Calculated properties

Within r2SCAN meta-GGA, the (010) surface of monoclinic Ge5S2Se2Te in Cm, #8 (d_slab = 7.8 Å) is found to have an ionization potential of 5.0 eV. Within HSE06 hybrid DFT, a nanosheet of rhombohedral PbBi2S4 in R-3m, #166 (layer count 2) is found to have an ionization potential of 6.6 eV. Within DFT-LDA, a sheet of Sn3Se2S4 in P-1 (1 layer) is found to have an ionization potential of 6.7 eV. Within HSE06 hybrid DFT, the (101) surface of tetragonal Ba3Y2O6 in I4/mmm, #139 (d_slab = 12.8 Å) is found to have an ionization potential of 4.8 eV.